First-principles data

Within PBEsol ΔSCF on r2SCAN+rVV10 geometries, a C atom (bonded to 3 H and Al, and to Si of the surface; one of 2 alike) of intact adsorbed AlMe3 on bare β-Si<sub>3</sub>N<sub>4</sub> (0001) surface (areal coverage of 0.67 per square nanometer) (remark: not checked against measurements; the surface is metastable, as it has a lower form; at best metastable, as a reacted form is lower) is found to have a C 1s XPS chemical shift vs. gas-phase Al(CH3)3 (its C bonded to 3 H and Al) of 0.80 eV. Within PBEsol + Landauer transport, the asymmetric Σ3 [1-10] tilt grain boundary with (55-1)/(117) boundary planes in fcc Au (remark: the same calculation in r2SCAN missed its lab check) is found to have an areal resistance of 0.177 fΩ m², a mean reflection coefficient for electrons arriving from the (55-1) grain of 14.5 %, a mean reflection coefficient for electrons arriving from the (117) grain of 12.5 % and an area-normalised Landauer conductance, G/A of 0.7656 ×10¹⁵ S/m². Within HSE06-D3(BJ)//r2SCAN+rVV10, the reaction [C5H7O2]* + Hf(NMe2)4 → NMe2* + [C5H7O2]Hf(NMe2)3* (Hf(NMe2)4 = tetrakis(dimethylamido)hafnium) at a full inhibitor layer of acetylacetone (enol) (bound by Hacac + OH* → C5H7O2* + H2O; 3.6 per nm²), less one molecule per cell, on a-Al<sub>2</sub>O<sub>3</sub> slab with 7.2 surface OH per nm² (1.11 nm² periodic slab model) (remark: not checked against measurements; an unconfirmed saddle; one patch of a glass that a learned potential made; the slab has a lower form) is found to have an E<sub>TS</sub> − E(separated reactants) of 1.80 eV and a barrier height measured from the adsorbed state of 2.59 eV. A complex of a boron-on-silicon substitution and a germanium-on-silicon substitution in alpha-quartz SiO<sub>2</sub> (P3<sub>2</sub>21) (charge +1, spin 1, about C1 symmetry, nucleus: B with 4 O at 1.41 to 1.46 Å, part of the defect, 1.46 Å from the atom with the most spin) was studied in HSE06 (remark: HSE06, which gave the structure, may spread the hole too far; in a test radical the isotropic part was over 25% off the all-electron value), where its isotropic component of the boron-11 hyperfine interaction equals -18.5 MHz and its dipolar hyperfine coupling T of ¹¹B (A∥ = a<sub>iso</sub> + 2T) equals 1.17 MHz. Within PBE0-D3(BJ)//ωB97X-D3(BJ), the gas-phase dissociative ionization e⁻ + MoEtCl3 → MoEtCl2 + Cl⁺ + 2 e⁻ (remark: not checked against measurements) is found to have a thermodynamic threshold (T = 0 K) of 16.75 eV. Ca2InN (Cmcm) (r2SCAN structure, axes a < c < b) was studied in PBEsol + Boltzmann transport with a constant mean free path (remark: not checked against measurements), where its transverse orbital magnetoresistance Δρ/ρ at Bλ = 100 T nm (averaged over three axes) equals 1.7 %, its transverse orbital magnetoresistance Δρ/ρ at Bλ = 1000 T nm (averaged over three axes) equals 63 %, its longitudinal orbital magnetoresistance Δρ/ρ at Bℓ = 100 T nm, averaged over three axes equals 0.46 % and its longitudinal orbital magnetoresistance Δρ/ρ at Bℓ = 1000 T nm, averaged over three axes equals 14 %. Within harmonic transition-state theory on RPBE//rev-vdW-DF2, the reaction SiCl<sub>2</sub>N(CH<sub>3</sub>)<sub>2</sub>* → N(CH<sub>3</sub>)<sub>2</sub>* + SiCl<sub>2</sub>* on Si-terminated IrSi(011) (axes b < a < c) is found to have a log10 of the forward rate constant in s⁻¹ at 200 °C of 8.6, a log10 of the forward rate constant in s⁻¹ at 300 °C of 9.4, a log10 of the forward rate constant in s⁻¹ at 400 °C of 10.0 and a log10 of the site-normalized backward rate constant in s⁻¹ at unit coverages, 300 °C of 6.5. thermal ALD of PtSi on Si-terminated PtSi(011) (axes b < a < c) from Pt(CH3)2(cod), then Si2H6 (doses: 10 Pa for 2 s then 100 Pa for 10 s, with 5 s purges, cod: 1,5-cyclooctadiene) was studied in a mean-field microkinetic model on RPBE//rev-vdW-DF2 (worse than guessing on published processes) (remark: this model missed its lab check; growth from the precursor alone may be false; the model has no sink for the precursor's carbon, so any that stays limits growth; saturation is unsure, as dense layers rebuild the surface; no growth of PtSi, with solid C favoured; that may be false, as this functional puts deposition too far uphill), where its net Pt deposition per ALD cycle at 400 °C equals 0.00 atoms/nm² and its net Si deposition per ALD cycle at 400 °C equals 0.00 atoms/nm². Zn-substituted polar orthorhombic Hf<sub>0.5</sub>Zr<sub>0.5</sub>O<sub>2</sub> with Zn on 3.12% of cation sites and 1.56% of the O sites vacant to compensate it ((111) film, 0% biaxial strain, Zr<sub>16</sub>Hf<sub>15</sub>ZnO<sub>63</sub> SQS cell, single domain, axis 1 = long axis, axis 3 ∥ P (fluorite reference)) was studied in LDA (remark: not checked against measurements), where its C<sub>44</sub> equals 83 GPa, its C<sub>55</sub> equals 86 GPa and its C<sub>66</sub> equals 123 GPa. Within r2SCAN, an O atom (bonded to 2 Ga and 1 Zn; 3.21 Å from the defect) at interstitial H (charge -1; as H on metal; nearest metals Zn at 1.6 Å, Zn at 1.8 Å, In at 2.7 Å, Zn at 3.2 Å and Zn at 3.6 Å) in amorphous InGaZnO<sub>4</sub> generated with a cooling rate of 270 K/ps (remark: such values missed their lab check; a learned potential made the glass; the structure isn't a minimum in HSE06; usually not the lowest form at this charge) is found to have a ¹⁷O QCC (C_Q) of 4.57 MHz and an EFG tensor asymmetry of 0.44. dissociative electron attachment to gas-phase MgClI yielding MgCl⁻ + I was studied in ωB97M-V//ωB97X-D3(BJ) (remark: not checked against measurements), where its thermodynamic threshold (T = 0 K) equals 1.76 eV. The etch step (*Si)2SiCl2 + Cl(g) → (*Si)SiCl3 + *Si• (Cl• breaking the Si-Si back bond; once the site has reacted with 1 HCl) on Si(111) terminated with one H per outermost Si atom (in-plane supercell area: 1.15 nm2) was studied in HSE06-D3(BJ)//r2SCAN+rVV10 with a ωB97M-V cluster correction (remark: not checked against measurements; the path was followed in a higher electronic state; without the halogen atom's spin-orbit coupling), where its reaction energy relative to the separated reactants equals -1.70 eV. Within r2SCAN-D4//ωB97X-D3(BJ), gaseous RhCp(NH3) (name: ammine(cyclopentadienyl)rhodium) (remark: the singlet is spin-contaminated, so the true gap is probably about twice this) is found to have a triplet-to-singlet electronic energy change of 0.26 eV. Ru_5 cluster adsorbed on Ta(110) (lowest-energy isomer identified, without surface reaction) was studied in r2SCAN+rVV10 (remark: this method missed its lab check), where its energy gain per atom on clustering of isolated adatoms (positive if clustering is favourable) equals -0.13 eV, its detachment energy of one atom to an isolated adatom equals -0.16 eV, its formation energy per metal atom (reference: bulk metal) equals -0.11 eV, its E<sub>bind</sub> per atom, free-atom reference (positive = stable) equals 6.78 eV and its fragmentation energy, N → 3 + 2 atoms, both fragments adsorbed equals 0.03 eV. Ag substituting for Ru in amorphous Ru<sub>80</sub>P<sub>20</sub> (average over sites) was studied in PBEsol on r2SCAN geometries (remark: not checked against measurements; a learned potential made the glass; sites were chosen for an easy hop of the host's atom), where its solute–vacancy binding energy for an adjacent Ru vacancy (positive = attraction) equals 0.43 eV and its energy barrier for hopping into an adjacent Ru vacancy equals 0.66 eV. the gas-phase dissociative electron attachment e⁻ + GaH2(OtBu) → GaH(OtBu)⁻ + H was studied in B2GP-PLYP-D3(BJ)//ωB97X-D3(BJ) (remark: not checked against measurements), where its thermodynamic threshold (T = 0 K) equals 1.83 eV.